First-principles data

HfZr3Nb2N6 (P-6m2)
functional: DFT-HSE06
energy of formation: -1.58 eV per atom

PbHgS2 (P-3m1)
functional: revTPSS
remark: doubtful: it includes the strain energy of another functional's geometry
energy of formation: -0.21 eV per atom

Ca3CdF4Cl4 (Pm)
functional: SevenNet-0+D3(BJ) (machine-learned potential)
energy of formation: -2.89 eV per atom

HfZr2Au3Ag3Zn3 (Imm2)
functional: PET-OMat-S (machine-learned potential)
energy of formation: -0.31 eV per atom

Li2ZnSiS4 (Pmn2_1)
functional: PET-OMat-S+D3(BJ) (machine-learned potential)
energy of formation: -1.12 eV per atom

BaCaCuGe (R3m)
functional: DFT-PBEsol
energy of formation: -0.37 eV per atom

Ba2SrRuSe6 (R-3)
functional: SCAN+rVV10
remark: doubtful: it includes the strain energy of another functional's geometry
energy of formation: -1.22 eV per atom

BaSr3Pd4Ag2 (C2)
functional: DFT-r2SCAN
energy of formation: -0.54 eV per atom